We ran HSE06 on hexagonal Co₂Ru₃W [P6̄m2, no. 187] and found that its net magnetic moment is 1.06 μB per atom. When FeB-type manganese monoboride (under biaxial strain of -1% in the (100) plane) is calculated with HSE06, the net magnetic moment is 1.53 μB per atom. Measurements on unstrained MnB (Pnma) find a saturation moment per atom of 0.96 μB (extrapolated to 0 K). When cubic Cu₇Co [Fm3̄m, no. 225] is calculated with HSE12 (remark: not the ground state), the net magnetic moment is 0.26 μB per atom. We ran LDA on orthorhombic In₂Ir₃CoZr₂ [C222, no. 21] (under biaxial strain of +3% in the (010) plane) and found that its net magnetic moment is 0.06 μB per atom.